crystal & symmetry & method & calculated minimum direct band gap [eV] \\
\hline
Mg$_2$CdZn$_2$Se$_5$ & I-4m2 & B3PW91 & 2.930 \\